Computed values

Task: estimate the r2SCAN result for scandium-doped GaN, hexagonal BN-like polymorph with planarity enforced, 20.8% cation-site doping (stress-free, Ga38Sc10N48 SQS supercell, one configuration).
Answer: a-axis length 3.399 Å and unit-cell parameter c 4.614 Å

Q: What does r2SCAN+rVV10 give for wurtzite AlN with Si on 4.17% of the cation sites and C on 4.17% of the anion sites (stress-free, one quasi-random Al46Si2C2N46 cell) (remark: not checked against measurements)?
A: The a-axis length is 3.104 Å and the unit-cell parameter c is 4.974 Å.

Task: estimate the RPBE result for LiBi (P4/mmm).
Answer: unit cell dimension a 3.399 Å and c-axis length 4.296 Å
Experimentally, it has a = 3.368, c = 4.256 Å (tetragonal).

Q: What does r2SCAN+rVV10 give for wz-Al0.75Sc0.25N with a cation-site In concentration of 12.5% (stress-free, Al30Sc12In6N48 SQS supercell, one configuration) (remark: not checked against measurements)?
A: The a-axis length is 3.267 Å and the unit-cell parameter c is 5.110 Å.

Task: estimate the r2SCAN result for Mg2Rh (I4/mmm).
Answer: unit cell dimension a 3.1839 Å and c-axis length 9.9884 Å

Q: What does r2SCAN give for Be-doped zinc-blende ZnO (41.7% of cations replaced) (stress-free, Zn28Be20O48 SQS supercell, one configuration) (remark: not checked against measurements)?
A: The a-axis length is 4.231 Å.

Task: estimate the LDA result for B1-phase Zn0.67Mg0.33O with Ga occupying 12.5% of the cation sites and 6.25% of the cation sites vacant for charge compensation (stress-free, Zn23Mg16Ga6O48 SQS supercell, one configuration) (remark: not checked against measurements).
Answer: a-axis length 4.181 Å

Q: What does r2SCAN+rVV10 give for ZrO2 (polar orthorhombic, Pca2_1) with Ca on 3.12% of cation sites and O-site vacancies of which 1.56% of O sites are compensating and 3.12% uncompensated (stress-free, Zr31CaO61 SQS supercell, one configuration) (remark: not checked against measurements)?
A: The a-axis length is 5.271 Å, the cell length b is 5.062 Å and the unit-cell parameter c is 5.089 Å.